DFT results

[mBEEF] ZnNiY₂ [No. 11], +1.6% [001] uniaxial strain: density of states within about 0.2 eV of the Fermi level = 0.880 states/eV per atom
[optB88-vdW] Ga₂SrAs₂ [No. 194], lattice parameters set to SrGa₂P₂ values: density of states within about 0.2 eV of the Fermi level = 0.006 states/eV per atom
[BEEF-vdW] Hf3TaP4 [P3m1], on the lattice of Hf3ZrP4: density of states within about 0.2 eV of the Fermi level = 0.362 states/eV per atom
[mBEEF] Sn₆SiC [No. 156]: density of states within about 0.2 eV of the Fermi level = 0.232 states/eV per atom
[SCAN+rVV10] Sb2B3N5 [I-4m2], on the lattice of Al2B3N5: density of states within about 0.2 eV of the Fermi level = 0.095 states/eV per atom
[v2-sregTM] TaFeSr₂O₆ [No. 123], +3% isotropic strain within the (001) plane: density of states within about 0.2 eV of the Fermi level = 0.207 states/eV per atom, spin polarisation near the Fermi level = -43.27 %, largest spin moment on one atom = 3.796 μB
[hybrid DFT (HSE06)] CrB-type manganese monoboride, +0.8% isotropic strain within the (010) plane: density of states within about 0.2 eV of the Fermi level = 0.261 states/eV per atom, spin polarisation near the Fermi level = -0.22 %, largest spin moment on one atom = 2.663 μB
[MGGAC] IrW [No. 65], applied [001]–[100] shear of +1.5%: density of states within about 0.2 eV of the Fermi level = 0.709 states/eV per atom, mean Fermi velocity = 4.053 10⁵ m/s
[DFT (PBEsol)] Ni₅Ir₄Ru [No. 156]: density of states within about 0.2 eV of the Fermi level = 1.535 states/eV per atom, spin polarisation near the Fermi level = -26.73 %, largest spin moment on one atom = 0.684 μB
[hybrid DFT (HSE06)] SnSe [P63/mmc]: density of states within about 0.2 eV of the Fermi level = 0.118 states/eV per atom
[HSE03] SnCe [No. 194]: density of states within about 0.2 eV of the Fermi level = 0.724 states/eV per atom, mean Fermi velocity = 2.159 10⁵ m/s
[DFT (PBEsol)] MgTiZn [P4/nmm]: density of states within about 0.2 eV of the Fermi level = 0.686 states/eV per atom, shear modulus (Hill average) = 42.86 GPa, Young's modulus (Hill average) = 106.7 GPa, elastic constant C11 = 99.17 GPa, elastic constant C12 = 56.33 GPa, elastic constant C13 = 52.39 GPa